First-principles data

At the G0W0@ωB97X-D3(BJ)//ωB97X-D3(BJ) level, gaseous Rh(MeCp)(C4H6) (name: (butadiene)(methylcyclopentadienyl)rhodium) (remark: not checked against measurements) shows a binding energy of occupied level 1 (counted from the highest, with levels of like energy grouped) of 7.2 eV, a binding energy of occupied level 2 (counted from the highest, with levels of like energy grouped) of 8.1 eV, a binding energy of occupied level 3 (counted from the highest, with levels of like energy grouped) of 8.2 eV, a binding energy of occupied level 4 (counted from the highest, with levels of like energy grouped) of 8.7 eV, a binding energy of occupied level 5 (counted from the highest, with levels of like energy grouped) of 10.0 eV and a binding energy of occupied level 6 (counted from the highest, with levels of like energy grouped) of 10.3 eV.